Calculated properties

Within rev-vdW-DF2, KLaGeSe4 (#4) is found to have a computed maximum gap around the Fermi energy of 1.698 eV and a computed ε(lowest unoccupied) − ε(highest occupied) of 1.698 eV.